CaAlSnGe2 (Cm); LDA; D(E) averaged from about 0.4 eV below to about 0.4 eV above E_F: 0.240 states/eV per atom
Sc₆As₂PSe₃ (C2/m); PBEsol; D(E) averaged from about 0.4 eV below to about 0.4 eV above E_F: 0.394 states/eV per atom; Hill shear modulus: 60.04 GPa; Young's modulus (Voigt–Reuss–Hill average): 148.9 GPa; highest phonon frequency at q = 0 for the cell used in the calculation: 317.1 1/cm; formation energy referenced to the P4/mmm phases of Sc₂AsSe and Sc₂PSe: -1.386 meV per atom; Poisson's ratio (Hill): 0.240
Mo₃Pt (P2/m); optB88-vdW; D(E) averaged from about 0.4 eV below to about 0.4 eV above E_F: 0.860 states/eV per atom
AuSeO₃ (P2₁/m); MGGAC; D(E) averaged from about 0.4 eV below to about 0.4 eV above E_F: 0.329 states/eV per atom
Mo3WN4 (P-6m2); rMS-RPBEl; D(E) averaged from about 0.4 eV below to about 0.4 eV above E_F: 0.523 states/eV per atom
CaMg₃Rh₄N₄ (I4̄2m); r²SCAN; D(E) averaged from about 0.4 eV below to about 0.4 eV above E_F: 0.369 states/eV per atom; formation energy referenced to the P42/mmc phases of CaRhN and MgRhN: 1.079 meV per atom
TiNb₃Ru (R3m); r²SCAN; D(E) averaged from about 0.4 eV below to about 0.4 eV above E_F: 0.895 states/eV per atom; highest phonon frequency at q = 0 for the cell used in the calculation: 259.6 1/cm; formation energy referenced to the R3̄m phases of Ti₄Ru and Nb₄Ru: 34.41 meV per atom
HfZrPd₄ (Cmmm); HSE06; D(E) averaged from about 0.4 eV below to about 0.4 eV above E_F: 0.429 states/eV per atom; highest phonon frequency at q = 0 for the cell used in the calculation: 195.5 1/cm